Simulation summary

(0001) surface of β-Si3N4 with NH2 and NH coverages of 6.0 and 6.0 nm⁻², F atom (bonded to Si of the surface; accepting an H bond from N) of reacted XeF2 (split into Xe (with no bond to the surface), F (with no bond to the surface) and F (on Si)), 0.67 nm⁻² coverage; r²SCAN+rVV10 (remark: other products may be lower); F–Si(surf) bond length 1.64 Å; H-bond distance as acceptor, measured to the H on the donor N 2.00 Å; height above the topmost non-hydrogen atom of the adsorbate-free surface 0.0 Å
4H-carborundum, F substitutional on C, 4H polytype, charge state -1, point group Cs; HSE06 at r²SCAN's lattice; fluorine–silicon bond distance in the defect center 1.624 Å
Mo(110) slab with a p(2×1) array of O adatoms in threefold-coordinated hollows (½ monolayer), F atom (bonded to Si, and to Mo of the surface) of intact adsorbed SiF4, 0.89 nm⁻² coverage; r²SCAN+rVV10 (remark: partly dissociated, with a bond stretched by over 18%; at best metastable, as a reacted form is lower); bond length d(F-Si) 1.91 Å; F–Mo(surf) bond length 2.10 Å; height above the topmost non-hydrogen atom of the adsorbate-free surface 1.0 Å
diamond cubic Si (Fd-3m), Pt on Si's site next to interstitial F, charge -1, C1 but nearly Cs symmetry; HSE06 at r²SCAN's lattice (remark: further local modes may be missing); defect bond length d_F-Si from a single-k-point calculation in the 64-site supercell 1.636 Å
(2×1)-reconstructed Si0.5Ge0.5(100) with each dimer atom capped by a single H, F atom (bonded to Si of the surface) of reacted XeF2 (split into Xe (with no bond to the surface), F (on Si) and F (on Ge)), 0.82 nm⁻² coverage; r²SCAN+rVV10 (remark: one random arrangement of the alloy; other products may be lower); F–Si(surf) bond length 1.61 Å; height above the topmost non-hydrogen atom of the adsorbate-free surface 1.2 Å
α-cristobalite SiO2(101) with 4.9 single silanols per nm², F atom (bonded to Si of the surface) of reacted ClF3 (split into ClF2HO (with OH from the slab, with no bond to the surface) and F (on Si)), coverage 0.61 per nm²; r²SCAN+rVV10 (remark: other products may be lower); F–Si(surf) bond length 1.58 Å; height above the topmost non-hydrogen atom of the adsorbate-free surface -0.3 Å